Calculated properties

InBN2 (space group P3m1, No. 156)
functional: vdW-DF-cx
E_f: 0.0 eV/atom

CdSc2Se4, two-dimensional structure
functional: PBE+D3(BJ)
a: 4.150 angstrom
nearest-neighbor distance averaged over all atoms: 2.555 angstrom
thickness between the outermost atoms: 9.913 angstrom